Computed values

Formula	Case	Theory	N↑ − N↓ summed over all C atoms [electrons]	N↑ − N↓ summed over all Cu atoms [electrons]	N↑ − N↓ summed over all Si atoms [electrons]
3C-SiC	Cu_Si, 3C polytype, charge +1, spin 1, about C3v symmetry	PBEsol on HSE06 geometries	1.43	0.40	0.17